DFT results

When orthorhombic Al1 Ba2 In1 (Amm2, no. 38) is calculated with DFT (r2SCAN), the states at the Fermi level per eV per atom of its element (Ba 5d) is 0.79, the states at the Fermi level per eV per atom of its element (In 5s) is 0.036, the states at the Fermi level per eV per atom of its element (In 5p) is 0.83 and the states at the Fermi level per eV per atom of its element (Al 3p) is 0.90. When orthorhombic Cr2 Rh3 Zn1 (Pmmm, no. 47) is calculated with DFT (r2SCAN), the states at the Fermi level per eV per atom of its element (Cr 3d) is 1.02, the states at the Fermi level per eV per atom of its element (Rh 4d) is 0.72 and the states at the Fermi level per eV per atom of its element (Zn 3d) is 0.020. We ran DFT (r2SCAN) on orthorhombic Fe1 Ni6 Zn5 (Cmmm, no. 65) and found that its states at the Fermi level per eV per atom of its element (Fe 3d) is 0.67, its states at the Fermi level per eV per atom of its element (Ni 3d) is 0.35 and its states at the Fermi level per eV per atom of its element (Zn 3d) is 0.010. We ran DFT (r2SCAN) on monoclinic K2 S4 U1 Zr1 (P2/m, no. 10) and found that its states at the Fermi level per eV per atom of its element (U 6d) is 0.50, its states at the Fermi level per eV per atom of its element (U 5f) is 0.84, its states at the Fermi level per eV per atom of its element (Zr 4d) is 1.65 and its states at the Fermi level per eV per atom of its element (S 3p) is 0.10.